Calculated properties

| crystal | symmetry | system | theory | result |
|---|---|---|---|---|
| Ba₂SiSb₂As₂ | No. 43 | temperature: 300, bands: hse06, carriers: electrons, doping: 19 | AMSET without the carriers' screening of phonons (r2SCAN's bands fitted to HSE06's, with spin-orbit coupling) | AMSET-predicted Seebeck coefficient α at 300 K for 10¹⁹ cm⁻³ electron doping -280 μV/K; maximum n-type power factor at 300 K (AMSET) 6.2 μW/(cm K²); maximum n-type power factor along the best axis at 300 K (AMSET) 10.9 μW/(cm K²); AMSET peak σS² along the most favourable axis divided by σS² along the least favourable axis at equal n-type doping and 300 K 1.7; zT_max (n-type, 300 K, assumed κ_lat) 0.15 |
| MgSb₂Te₂Se₂ | No. 166 | temperature: 300, bands: hse06, carriers: electrons, doping: 19 | AMSET without the carriers' screening of phonons (r2SCAN's bands fitted to HSE06's, with spin-orbit coupling) | AMSET-predicted Seebeck coefficient α at 300 K for 10¹⁹ cm⁻³ electron doping -97 μV/K; maximum n-type power factor at 300 K (AMSET) 3.1 μW/(cm K²); maximum n-type power factor along the best axis at 300 K (AMSET) 18.0 μW/(cm K²); AMSET peak σS² along the most favourable axis divided by σS² along the least favourable axis at equal n-type doping and 300 K 1.1; zT_max (n-type, 300 K, assumed κ_lat) 0.08 |
| GeO₂ | No. 141 | temperature: 300, bands: hse06, carriers: electrons, doping: 19 | AMSET (r2SCAN's bands fitted to HSE06's, with spin-orbit coupling) | AMSET-predicted Seebeck coefficient α at 300 K for 10¹⁹ cm⁻³ electron doping -128 μV/K; maximum n-type power factor at 300 K (AMSET) 4.4 μW/(cm K²); maximum n-type power factor along the best axis at 300 K (AMSET) 4.6 μW/(cm K²); AMSET peak σS² along the most favourable axis divided by σS² along the least favourable axis at equal n-type doping and 300 K 1.1; zT_max (n-type, 300 K, assumed κ_lat) 0.13 |
| Cd₂SnGeO₆ | No. 146 | temperature: 300, bands: hse06, carriers: electrons, doping: 19 | AMSET (r2SCAN's bands fitted to HSE06's, with spin-orbit coupling) | AMSET-predicted Seebeck coefficient α at 300 K for 10¹⁹ cm⁻³ electron doping -110 μV/K; maximum n-type power factor at 300 K (AMSET) 3.5 μW/(cm K²); maximum n-type power factor along the best axis at 300 K (AMSET) 3.5 μW/(cm K²); AMSET peak σS² along the most favourable axis divided by σS² along the least favourable axis at equal n-type doping and 300 K 1.0; zT_max (n-type, 300 K, assumed κ_lat) 0.09 |
| Ca₃Hg₃Sb₄ | No. 220 | temperature: 300, bands: hse06, carriers: electrons, doping: 19 | AMSET without the carriers' screening of phonons (r2SCAN's bands fitted to HSE06's, with spin-orbit coupling) | AMSET-predicted Seebeck coefficient α at 300 K for 10¹⁹ cm⁻³ electron doping -212 μV/K; maximum n-type power factor at 300 K (AMSET) 37.0 μW/(cm K²); maximum n-type power factor along the best axis at 300 K (AMSET) 37.0 μW/(cm K²); AMSET peak σS² along the most favourable axis divided by σS² along the least favourable axis at equal n-type doping and 300 K 1.0; zT_max (n-type, 300 K, assumed κ_lat) 0.67 |
| bixbyite Ga₂O₃ | - | temperature: 300, bands: hse06, carriers: electrons, doping: 19 | AMSET (r2SCAN's bands fitted to HSE06's, with spin-orbit coupling) | AMSET-predicted Seebeck coefficient α at 300 K for 10¹⁹ cm⁻³ electron doping -114 μV/K; maximum n-type power factor at 300 K (AMSET) 4.3 μW/(cm K²); maximum n-type power factor along the best axis at 300 K (AMSET) 4.3 μW/(cm K²); AMSET peak σS² along the most favourable axis divided by σS² along the least favourable axis at equal n-type doping and 300 K 1.0; zT_max (n-type, 300 K, assumed κ_lat) 0.12 |
| Zn₄SiO₆ | No. 143 | temperature: 300, bands: hse06, carriers: electrons, doping: 19 | AMSET (r2SCAN's bands fitted to HSE06's, without spin-orbit coupling) | AMSET-predicted Seebeck coefficient α at 300 K for 10¹⁹ cm⁻³ electron doping -154 μV/K; maximum n-type power factor at 300 K (AMSET) 3.2 μW/(cm K²); maximum n-type power factor along the best axis at 300 K (AMSET) 3.2 μW/(cm K²); AMSET peak σS² along the most favourable axis divided by σS² along the least favourable axis at equal n-type doping and 300 K 1.1; zT_max (n-type, 300 K, assumed κ_lat) 0.08 |
| AgHg₂AlTe₄ | No. 82 | temperature: 300, bands: hse06, carriers: electrons, doping: 19 | AMSET without the carriers' screening of phonons (r2SCAN's bands fitted to HSE06's, with spin-orbit coupling) | AMSET-predicted Seebeck coefficient α at 300 K for 10¹⁹ cm⁻³ electron doping -56 μV/K; maximum n-type power factor at 300 K (AMSET) 2.9 μW/(cm K²); maximum n-type power factor along the best axis at 300 K (AMSET) 3.0 μW/(cm K²); AMSET peak σS² along the most favourable axis divided by σS² along the least favourable axis at equal n-type doping and 300 K 1.2; zT_max (n-type, 300 K, assumed κ_lat) 0.08 |
| MgZn₂As₂ | No. 164 | temperature: 300, bands: hse06, carriers: electrons, doping: 19 | AMSET without the carriers' screening of phonons (r2SCAN's bands fitted to HSE06's, with spin-orbit coupling) | AMSET-predicted Seebeck coefficient α at 300 K for 10¹⁹ cm⁻³ electron doping -221 μV/K; maximum n-type power factor at 300 K (AMSET) 22.2 μW/(cm K²); maximum n-type power factor along the best axis at 300 K (AMSET) 23.3 μW/(cm K²); AMSET peak σS² along the most favourable axis divided by σS² along the least favourable axis at equal n-type doping and 300 K 1.1; zT_max (n-type, 300 K, assumed κ_lat) 0.46 |
| ordered Ge₀.₀₆₂₅Si₀.₉₃₇₅C | No. 111 | temperature: 300, carriers: electrons, doping: 19 | AMSET in r2SCAN | AMSET-predicted Seebeck coefficient α at 300 K for 10¹⁹ cm⁻³ electron doping -253 μV/K |
| CaCo₄Sn₂Sb₁₀ | No. 1 | temperature: 300, bands: hse06, carriers: electrons, doping: 19 | AMSET without the carriers' screening of phonons (r2SCAN's bands fitted to HSE06's, with spin-orbit coupling) | AMSET-predicted Seebeck coefficient α at 300 K for 10¹⁹ cm⁻³ electron doping -323 μV/K; maximum n-type power factor at 300 K (AMSET) 65.7 μW/(cm K²); maximum n-type power factor along the best axis at 300 K (AMSET) 89.4 μW/(cm K²); AMSET peak σS² along the most favourable axis divided by σS² along the least favourable axis at equal n-type doping and 300 K 2.1; zT_max (n-type, 300 K, assumed κ_lat) 0.84 |
| AgAuInAlTe₄ | No. 82 | temperature: 300, bands: hse06, carriers: electrons, doping: 19 | AMSET without the carriers' screening of phonons (r2SCAN's bands fitted to HSE06's, with spin-orbit coupling) | AMSET-predicted Seebeck coefficient α at 300 K for 10¹⁹ cm⁻³ electron doping -75 μV/K; maximum n-type power factor at 300 K (AMSET) 4.4 μW/(cm K²); maximum n-type power factor along the best axis at 300 K (AMSET) 4.6 μW/(cm K²); AMSET peak σS² along the most favourable axis divided by σS² along the least favourable axis at equal n-type doping and 300 K 1.2; zT_max (n-type, 300 K, assumed κ_lat) 0.12 |
| CsInTe2 | I-42d | temperature: 300, bands: hse06, carriers: electrons, doping: 19 | AMSET without the carriers' screening of phonons (r2SCAN's bands fitted to HSE06's, with spin-orbit coupling) | AMSET-predicted Seebeck coefficient α at 300 K for 10¹⁹ cm⁻³ electron doping -166 μV/K; maximum n-type power factor at 300 K (AMSET) 1.4 μW/(cm K²); maximum n-type power factor along the best axis at 300 K (AMSET) 1.5 μW/(cm K²); AMSET peak σS² along the most favourable axis divided by σS² along the least favourable axis at equal n-type doping and 300 K 1.6; zT_max (n-type, 300 K, assumed κ_lat) 0.04 |
| MgB₄ | No. 62 | temperature: 300, bands: hse06, carriers: electrons, doping: 19 | AMSET (r2SCAN's bands fitted to HSE06's, without spin-orbit coupling) | AMSET-predicted Seebeck coefficient α at 300 K for 10¹⁹ cm⁻³ electron doping -351 μV/K; maximum n-type power factor at 300 K (AMSET) 55.8 μW/(cm K²); maximum n-type power factor along the best axis at 300 K (AMSET) 115.4 μW/(cm K²); AMSET peak σS² along the most favourable axis divided by σS² along the least favourable axis at equal n-type doping and 300 K 13.5; zT_max (n-type, 300 K, assumed κ_lat) 0.88 |
| BeH₂ | No. 136 | temperature: 300, bands: hse06, carriers: electrons, doping: 19 | AMSET (r2SCAN's bands fitted to HSE06's, with spin-orbit coupling) | AMSET-predicted Seebeck coefficient α at 300 K for 10¹⁹ cm⁻³ electron doping -361 μV/K; maximum n-type power factor along the best axis at 300 K (AMSET) 82.6 μW/(cm K²); AMSET peak σS² along the most favourable axis divided by σS² along the least favourable axis at equal n-type doping and 300 K 1.7 |
| Li2SrZr2N4 | R-3m | temperature: 300, bands: hse06, carriers: electrons, doping: 19 | AMSET without the carriers' screening of phonons (r2SCAN's bands fitted to HSE06's, with spin-orbit coupling) | AMSET-predicted Seebeck coefficient α at 300 K for 10¹⁹ cm⁻³ electron doping -271 μV/K; maximum n-type power factor at 300 K (AMSET) 13.3 μW/(cm K²); maximum n-type power factor along the best axis at 300 K (AMSET) 16.9 μW/(cm K²); AMSET peak σS² along the most favourable axis divided by σS² along the least favourable axis at equal n-type doping and 300 K 2.8; zT_max (n-type, 300 K, assumed κ_lat) 0.37 |
| Zn₂In₃GaO₈ | No. 166 | temperature: 300, bands: hse06, carriers: electrons, doping: 19 | AMSET (r2SCAN's bands fitted to HSE06's, with spin-orbit coupling) | AMSET-predicted Seebeck coefficient α at 300 K for 10¹⁹ cm⁻³ electron doping -114 μV/K; maximum n-type power factor at 300 K (AMSET) 3.6 μW/(cm K²); maximum n-type power factor along the best axis at 300 K (AMSET) 3.7 μW/(cm K²); AMSET peak σS² along the most favourable axis divided by σS² along the least favourable axis at equal n-type doping and 300 K 1.0; zT_max (n-type, 300 K, assumed κ_lat) 0.10 |
| La₃Au₃Sb₄ | No. 220 | temperature: 300, bands: hse06, carriers: electrons, doping: 19 | AMSET without the carriers' screening of phonons (r2SCAN's bands fitted to HSE06's, with spin-orbit coupling) | AMSET-predicted Seebeck coefficient α at 300 K for 10¹⁹ cm⁻³ electron doping -214 μV/K; maximum n-type power factor at 300 K (AMSET) 32.4 μW/(cm K²); maximum n-type power factor along the best axis at 300 K (AMSET) 32.4 μW/(cm K²); AMSET peak σS² along the most favourable axis divided by σS² along the least favourable axis at equal n-type doping and 300 K 1.0; zT_max (n-type, 300 K, assumed κ_lat) 0.52 |
| ordered Cd₀.₅Zn₀.₅Sb | No. 19 | temperature: 300, bands: hse06, carriers: electrons, doping: 19 | AMSET without the carriers' screening of phonons (r2SCAN's bands fitted to HSE06's, with spin-orbit coupling) | AMSET-predicted Seebeck coefficient α at 300 K for 10¹⁹ cm⁻³ electron doping -236 μV/K; maximum n-type power factor at 300 K (AMSET) 49.9 μW/(cm K²); maximum n-type power factor along the best axis at 300 K (AMSET) 60.3 μW/(cm K²); AMSET peak σS² along the most favourable axis divided by σS² along the least favourable axis at equal n-type doping and 300 K 1.6; zT_max (n-type, 300 K, assumed κ_lat) 0.89 |
| Sr4Sb2Te | I-42d | temperature: 300, bands: hse06, carriers: electrons, doping: 19 | AMSET without the carriers' screening of phonons (r2SCAN's bands fitted to HSE06's, with spin-orbit coupling) | AMSET-predicted Seebeck coefficient α at 300 K for 10¹⁹ cm⁻³ electron doping -456 μV/K; maximum n-type power factor at 300 K (AMSET) 11.8 μW/(cm K²); maximum n-type power factor along the best axis at 300 K (AMSET) 17.2 μW/(cm K²); AMSET peak σS² along the most favourable axis divided by σS² along the least favourable axis at equal n-type doping and 300 K 2.0; zT_max (n-type, 300 K, assumed κ_lat) 0.31 |
| beta-B₂O₃ | - | temperature: 300, bands: hse06, carriers: electrons, doping: 19 | AMSET (r2SCAN's bands fitted to HSE06's, with spin-orbit coupling) | AMSET-predicted Seebeck coefficient α at 300 K for 10¹⁹ cm⁻³ electron doping -230 μV/K; maximum n-type power factor at 300 K (AMSET) 5.7 μW/(cm K²); maximum n-type power factor along the best axis at 300 K (AMSET) 7.1 μW/(cm K²); AMSET peak σS² along the most favourable axis divided by σS² along the least favourable axis at equal n-type doping and 300 K 1.7; zT_max (n-type, 300 K, assumed κ_lat) 0.16 |
| Sn₂SbTe₂ | No. 160 | temperature: 300, bands: hse06, carriers: electrons, doping: 19 | AMSET without the carriers' screening of phonons (r2SCAN's bands fitted to HSE06's, with spin-orbit coupling) | AMSET-predicted Seebeck coefficient α at 300 K for 10¹⁹ cm⁻³ electron doping -219 μV/K; maximum n-type power factor at 300 K (AMSET) 48.1 μW/(cm K²); maximum n-type power factor along the best axis at 300 K (AMSET) 50.4 μW/(cm K²); AMSET peak σS² along the most favourable axis divided by σS² along the least favourable axis at equal n-type doping and 300 K 1.2; zT_max (n-type, 300 K, assumed κ_lat) 0.85 |
| Ag₂ZnSiTe₄ | No. 82 | temperature: 300, bands: hse06, carriers: electrons, doping: 19 | AMSET without the carriers' screening of phonons (r2SCAN's bands fitted to HSE06's, with spin-orbit coupling) | AMSET-predicted Seebeck coefficient α at 300 K for 10¹⁹ cm⁻³ electron doping -101 μV/K; maximum n-type power factor at 300 K (AMSET) 5.1 μW/(cm K²); maximum n-type power factor along the best axis at 300 K (AMSET) 5.4 μW/(cm K²); AMSET peak σS² along the most favourable axis divided by σS² along the least favourable axis at equal n-type doping and 300 K 1.3; zT_max (n-type, 300 K, assumed κ_lat) 0.14 |
| KAlSnSb₂ | No. 156 | temperature: 300, bands: hse06, carriers: electrons, doping: 19 | AMSET without the carriers' screening of phonons (r2SCAN's bands fitted to HSE06's, with spin-orbit coupling) | AMSET-predicted Seebeck coefficient α at 300 K for 10¹⁹ cm⁻³ electron doping -277 μV/K; maximum n-type power factor at 300 K (AMSET) 14.6 μW/(cm K²); maximum n-type power factor along the best axis at 300 K (AMSET) 18.6 μW/(cm K²); AMSET peak σS² along the most favourable axis divided by σS² along the least favourable axis at equal n-type doping and 300 K 2.8; zT_max (n-type, 300 K, assumed κ_lat) 0.35 |